DFT results

Compound; System; Method; Remark; Hafnium 4f7/2 ionisation energy referred to the adsorbate-free surface's vacuum level after calibration against a single measured line [eV]
hydroxylated monoclinic HfO2(-111) surface (2.3 terminal OH/nm², 2.3 bridging OH/nm²); "surface Hf atom (bonded to 7 O; 1.6 Å below the adsorbate-free surface's top heavy atom) beside reacted SiMe3Cl (split into C3H9Si (on O) and Cl (on Hf)), adsorbate coverage of 0.76 per nm²"; HSE06 ΔSCF on r2SCAN+rVV10 geometries; "its lab check passed, but had no case like this; its calibration, in a metal, may not carry over; other products may be lower; less sure for a transition metal in a compound"; 21.54